- post-perovskite CaSnO3: r2SCAN meta-GGA r2SCAN gap without the coupling 3.33 eV; vs experiment: CaSnO3 (orthorhombic perovskite, Pnma): band gap = 4.4 eV
- LiZnP (F-43m): r2SCAN meta-GGA r2SCAN gap without the coupling 1.58 eV; vs experiment: band gap = 2.04 eV (half-Heusler)
- KLi(NH2)2 (Pnma): r2SCAN meta-GGA r2SCAN gap without the coupling 3.25 eV
- Rb2Mg3GeP4 (No. 21): r2SCAN meta-GGA r2SCAN gap without the coupling 1.20 eV
- Mg3(SO4)2(OH)2 (No. 96): r2SCAN meta-GGA r2SCAN gap without the coupling 6.56 eV
- C15H13FN2S (P-1): r2SCAN meta-GGA r2SCAN gap without the coupling 2.90 eV
- Rb10O3Br4 (No. 139): r2SCAN meta-GGA r2SCAN gap without the coupling 0.91 eV
- PbGe(PO4)2 (C2/m): r2SCAN meta-GGA r2SCAN gap without the coupling 4.99 eV